Simulation summary

Crystal & Space group & Theory & Result \\
\hline
KTlPtF6 (potassium thallium platinum fluoride) & P-31c, no. 163 & r2SCAN+SOC & valence-band spin splitting 0.00 meV; linear spin-splitting coefficient for holes 0.00 eV Å; CB spin splitting 0.00 meV; CB spin-splitting coefficient α 0.00 eV Å \\
Mg4Te3S & Pmm2, no. 25 & r2SCAN+SOC & valence-band spin splitting 7 meV; linear spin-splitting coefficient for holes 0.24 eV Å; CB spin splitting 0.00 meV \\
C21H21ClSn & R3, no. 146 & r2SCAN+SOC & valence-band spin splitting 3 meV; CB spin splitting 0.00 meV \\
ZrBa2OSe3 & Immm, no. 71 & r2SCAN+SOC & valence-band spin splitting 0.00 meV; linear spin-splitting coefficient for holes 0.00 eV Å; CB spin splitting 0.00 meV; CB spin-splitting coefficient α 0.00 eV Å \\
BiCa4NTe & Cmcm, no. 63 & r2SCAN+SOC & valence-band spin splitting 0.00 meV; linear spin-splitting coefficient for holes 0.00 eV Å; CB spin splitting 0.00 meV; CB spin-splitting coefficient α 0.00 eV Å \\
C2H6CsNO4S2 & P21/c, no. 14 & r2SCAN+SOC & valence-band spin splitting 0.00 meV; linear spin-splitting coefficient for holes 0.00 eV Å; CB spin splitting 0.00 meV; CB spin-splitting coefficient α 0.00 eV Å \\
chalcopyrite NaPN2 & I-42d & r2SCAN+SOC & valence-band spin splitting 2 meV; CB spin splitting 0.00 meV \\
SrMgPH & R-3m & r2SCAN+SOC & valence-band spin splitting 0.00 meV; linear spin-splitting coefficient for holes 0.00 eV Å; CB spin splitting 0.00 meV; CB spin-splitting coefficient α 0.00 eV Å \\
C12H8O3S & P-1 & r2SCAN+SOC & valence-band spin splitting 0.00 meV; linear spin-splitting coefficient for holes 0.00 eV Å; CB spin splitting 0.00 meV; CB spin-splitting coefficient α 0.00 eV Å \\
Na2K2TeS & P4mm, no. 99 & r2SCAN+SOC & valence-band spin splitting 0.00 meV; CB spin splitting 0.00 meV \\
boron trichloride & P63/m, no. 176 & r2SCAN+SOC & valence-band spin splitting 0.00 meV; linear spin-splitting coefficient for holes 0.00 eV Å; CB spin splitting 0.00 meV; CB spin-splitting coefficient α 0.00 eV Å \\
tellurium tetrafluoride & C2/c, no. 15 & r2SCAN+SOC & valence-band spin splitting 0.00 meV; linear spin-splitting coefficient for holes 0.00 eV Å; CB spin splitting 0.00 meV; CB spin-splitting coefficient α 0.00 eV Å \\